Calculations on Cu6Sn in R-3m (+2.25% biaxial strain in the (10-10) plane) with DFT-HSE06 yield a computed electronic band gap of 0.00 eV.

Calculations on tetragonal Li1 Rb1 Se1 in P4/nmm (+2.4% [100] uniaxial strain) with PBE0@PBE yield a computed electronic band gap of 4.06 eV.

Calculations on monoclinic Ga1 In3 S4 in Cm (+2% (100) biaxial strain, out-of-plane dimension fixed) with rev-vdW-DF2 yield a computed electronic band gap of 0.37 eV.

With DFT-r2SCAN, we obtain for rhombohedral Co3 Ti1 in R-3m (remark: doubtful) a computed electronic band gap of 0.00 eV.

Calculations on TlAgMnSnCl6 in R3 with DFT-r2SCAN yield a computed electronic band gap of 2.60 eV.

Calculations on Ca2Ir4CdSi3 in P-4m2 with N12-SX yield a computed electronic band gap of 0.00 eV.

Calculations on Sr4In2Zn6Sn3Ge5 in Fmm2 (on the lattice of Sr4In2Au6Sn3Ge5) with DFT-r2SCAN yield a computed electronic band gap of 0.00 eV.

Calculations on RuAg2O2F4 in C2/m with SOGGA11-X yield a computed electronic band gap of 3.73 eV.

Calculations on monoclinic Au7 In2 Ni2 in C2/m with DFT-PBEsol yield a computed electronic band gap of 0.00 eV.

Calculations on SnSi6C3Ge4 in Imm2 with DFT (LDA) yield a computed electronic band gap of 0.00 eV.

With DFT-HSE06, we obtain for rhombohedral Cd1 In4 P4 S1 in R3m (+1% (0001) biaxial strain) a computed electronic band gap of 1.30 eV.

With DFT-PBEsol, we obtain for orthorhombic Ge4 Nb3 Ti3 in Amm2 (-1% (001) biaxial strain) a computed electronic band gap of 0.00 eV.

With r2SCAN+rVV10, we obtain for trigonal S1 Te3 V1 W1 in P3m1 (NM calculation) a computed electronic band gap of 0.00 eV.

Calculations on monoclinic In4 Li1 Mg1 Sr6 in C2/m with DFT-HSE06 yield a computed electronic band gap of 0.00 eV.

Calculations on monoclinic C8H8Br4 in P21/c with HSEsol+SOC yield a computed electronic band gap of 4.49 eV.

With PBEsol+DMFT, we obtain for tetragonal Al5 Mn2 Mo1 in I4/mmm (-4.5% [100] uniaxial strain) a computed electronic band gap of 0.00 eV.